Computed values

Compound & Space group & Case & Theory & Surface energy γ [J/m2] & experiment \\
\hline
SrBeSiO$_{4}$ (112) surface & P4$_{1}$22 & - & r2SCAN meta-GGA & 1.0 & - \\
PdInSn & Fmmm & (113) surface & r2SCAN meta-GGA & 0.7 & - \\
zinc blende GaAs (110) surface & - & - & r2SCAN meta-GGA & 0.7 & surface energy = 0.86 J/m² (zinc-blende, (110) face) \\
Y$_{3}$Ni$_{2}$IrAl$_{3}$ (11$\bar{2}$1) surface & P$\bar{6}$2m & non-spin-polarized & r2SCAN meta-GGA & 1.4 & - \\
HfNi$_{2}$Si$_{2}$ (112) surface & I4/mmm & non-spin-polarized & DFT (PBEsol) & 2.2 & - \\
Y3NiIr2Al3 & P-62m & (20-21) surface, no spin & r2SCAN meta-GGA & 1.5 & - \\
Ta$_{5}$Ga$_{2}$N (112) surface & I4/mmm & - & r2SCAN meta-GGA & 2.0 & - \\
Zr$_{2}$Ta$_{2}$GaB$_{6}$ (0001) surface & P3m1 & - & r2SCAN meta-GGA & 2.4 & - \\
Zn$_{2}$Cr$_{7}$SbSe$_{2}$S$_{6}$ (2$\bar{1}$$\bar{1}$2) surface & P$\bar{3}$1m & - & r2SCAN meta-GGA & 0.4 & - \\
Mg$_{7}$Zn$_{8}$In$_{5}$N$_{5}$S$_{15}$ (100) surface & Pmc2$_{1}$ & - & r2SCAN meta-GGA & 0.5 & - \\
Lu$_{2}$Zr$_{4}$Ga$_{3}$N$_{3}$ (100) surface & Cmcm & - & r2SCAN meta-GGA & 1.8 & - \\
NiTi$_{2}$Te$_{6}$ (0001) surface & P$\bar{3}$m1 & non-spin-polarized & r2SCAN meta-GGA & 0.1 & - \\
CrB-type YSi (111) surface & - & - & r2SCAN meta-GGA & 1.2 & - \\
Ta$_{3}$Re$_{3}$Co$_{2}$B (10$\bar{1}$1) surface & P$\bar{6}$2m & - & r2SCAN meta-GGA & 3.3 & - \\
Ti$_{3}$P (130) surface & Cmcm & - & DFT (PBEsol) & 2.1 & - \\
HoCoNi2Be2 & Cmmm & (111) surface & r2SCAN meta-GGA & 2.2 & - \\